Computed values

Calculations on the reaction MoCp2Cl2* + BH2* → MoCp2Cl* + BH2Cl* on Mo(110) with rev-vdW-DF2 (remark: further bonds break past the saddle) yield a r(Mo···Cl) of the scissile bond in the transition structure of 3.48 Å, a Cl···B distance in the TS geometry (bond making) of 1.90 Å, a ν_imag of the transition state (magnitude, slab frozen) of 47 cm^-1 and a zero-point energy contribution to the forward activation barrier of 0.00 eV.